Compound & Space group & Case & Theory & Remark & Result \\
\hline
C24H16S2 & P21/c & - & HSE06+D3 & - & theoretical VBM–CBM gap 2.50 eV \\
Ba3NaMg4 & P4/mmm & - & WC & - & theoretical VBM–CBM gap 0.00 eV \\
Cd2PtO4 & Cmmm & - & DFT-PBEsol & - & theoretical density 8.110 g/cm³; mean distance to the closest neighbouring atom 2.114 angstrom; lattice parameter b 9.289 angstrom; cell parameter along the c axis 3.172 angstrom; average distance from the Cd site to its 6 nearest neighbors 2.340 angstrom \\
Co3Ni4 & I4/mmm & - & DFT-PBEsol & - & density of electronic states g(E) within roughly 0.2 eV on either side of the Fermi level 1.089 states/eV per atom; spin polarization near the Fermi level -71.82 %; maximum spin magnetic moment on a single atom 1.657 Bohr magnetons \\
Rh2CuNiAl2 & Cmcm & - & DFT-HSE06 & doubtful: it includes the strain energy of another functional's geometry & formation enthalpy -0.39 eV/atom \\
WRu5Al4 & P4/mmm & pressure: 5 GPa & DFT-r2SCAN & - & density of electronic states g(E) within roughly 0.2 eV on either side of the Fermi level 0.686 states/eV per atom \\
TaTi3P4 & C2 & pressure: 16 GPa & DFT-r2SCAN & - & theoretical VBM–CBM gap 0.00 eV \\
RuRh8 & I4/mmm & +2% equibiaxial strain in (001) & vdW-DF3-opt1 & - & density of electronic states g(E) within roughly 0.2 eV on either side of the Fermi level 1.185 states/eV per atom \\
Sn2PtS6 & C2/m & -1.5% biaxial strain in the (001) plane & HSE06+D3 & - & theoretical VBM–CBM gap 2.29 eV \\
CsRb2AsO4 & I-42m & - & DFT-PBEsol & doubtful & harmonic mean of the directional hole effective masses 3.566 m_0 \\
TaNb2Si6 & I212121 & I212121-type order, 67% pairs of dissimilar atoms & vdW-DF-cx & - & theoretical VBM–CBM gap 0.00 eV \\
ScCuTe2 & R-3m & - & DFT-HSE06 & - & theoretical direct band gap 1.620 eV; Hill shear modulus 14.39 GPa; modulus of elasticity (Hill average) 39.86 GPa; elastic stiffness constant C11 98.69 GPa; elastic stiffness constant C12 38.27 GPa; elastic stiffness constant C13 38.69 GPa \\
InGaBi2 & C2/m & - & DFT-r2SCAN & - & distance from indium to the closest atom in its first coordination shell 2.829 angstrom; distance from In to its farthest first-shell neighbor 3.887 angstrom \\
TiNbMoCu & Pmmm & (001) biaxial strain, ε∥ = +1.5%, ε⊥ = 0 & DFT-r2SCAN & - & density of electronic states g(E) within roughly 0.4 eV on either side of the Fermi level 0.858 states/eV per atom; strain energy per atom 7.541 meV/atom; average of the two in-plane principal stresses (tension taken as positive) 5.286 GPa \\
MnFe3Ni8 & Fmmm & [001], [010] shear strain component = +3% & PBEsol+DMFT & - & maximum dynamically screened moment of a d shell in the paramagnetic state 3.153 Bohr magnetons; largest unscreened (instantaneous) d-shell local moment 3.408 Bohr magnetons \\
CoIrNiAl & Pmmm & - & PET-OMat-S (machine-learned potential) & without LO-TO splitting & top zone-centre optical mode 336 cm^-1 \\